Task: estimate the PBE+U result for Ag2 F7 Fe1 Mg1 in #46.
Answer: volume 14 Å3/atom

Task: estimate the WC result for rubidium fluoride in #194 (remark: doubtful: it includes the strain energy of another functional's geometry).
Answer: energy relative to the rock-salt phase 27.82 meV/atom

Q: What does LDA give for low quartz (silica) (+1% biaxial strain in the (0001) plane)?
A: The energy difference ΔE with respect to the unstrained lattice is 0.303 meV/atom and the direction-averaged in-plane stress σip (positive for tension) is 0.786 GPa.

Task: estimate the GGA-PBEsol result for Al2 Ni1 Ru1 in #225.
Answer: C44 124.0 GPa, unscreened plasma energy averaged over polarisation directions 4.943 eV, bulk resistivity × MFP, directional mean 12.59 10⁻¹⁶ Ω m², polycrystalline Poisson's ratio ν (Hill average) 0.296, aggregate compressional wave velocity VP 6.699 km s⁻¹ and vt (polycrystal) 3.607 km s⁻¹

Q: What does GGA-PBEsol give for θ-tantalum nitride (+2.4% uniaxial strain along [1-100], other dimensions held)?
A: The mean NN distance is 2.226 Å, the minimum first-shell coordination distance d_min of Ta is 2.226 Å and the longest Ta bond length in the first coordination shell is 2.247 Å.

Q: What does PBEsol+D3 give for CdHgTe2 in P3m1 (-2% uniaxial strain along [11-20])?
A: The lowest Γ-point phonon frequency excluding acoustic modes (imaginary reported as negative) is 20.01 cm^-1.

Task: estimate the GGA-PBE result for Hf1 O4 W1 in #7 (-0.75% biaxial strain in the (100) plane) (remark: doubtful: the gap is so narrow that the bands may be crossed or inverted).
Answer: computed band gap 0.0 eV

Task: estimate the PET-MAD-S 1.6 (machine-learned potential) result for Al1 Cu1 in #166 (+0.8% biaxial strain in the (10-10) plane).
Answer: energy difference ΔE with respect to the unstrained lattice 1.006 meV/atom and direction-averaged in-plane stress σip (positive for tension) 1.496 GPa